Simulation summary

At the B2GP-PLYP-D3(BJ)//ωB97X-D3(BJ) level, the gas-phase dissociation V(NMe2)4 → V(NMe2)3 + NMe2 (remark: not checked against measurements) shows a BDE at 0 K of 3.34 eV.